Simulation summary

Compound  Symmetry  System  Theory  Remark  Result
tetragonal KLaTiO4  P4/nmm  -  r²SCAN  -  formation enthalpy -3.27 eV per atom
orthorhombic NbWSe4  Pmmn  -  GGA-PBE  -  calculated band gap 0.00 eV
InGaSTe  -  sheet  LAK  doubtful  VBM depth below vacuum 5.40 eV
monoclinic InAl4P3As2  Cm  -  PBE0  -  calculated largest gap near E_F 2.713 eV; calculated HOMO-LUMO energy gap ΔE_HL 2.713 eV